Calculated properties

Formula  Symmetry  Case  Theory  Lowest zone-centre optic mode frequency (negative when imaginary) [1/cm]
hcp silver  P6_3/mmc  +3% (0001) biaxial strain  r2SCAN meta-GGA  74.68
Hg3STe2  P3m1  uniaxial strain ε = -0.75% along [0001]  DFT (PBEsol)  16.81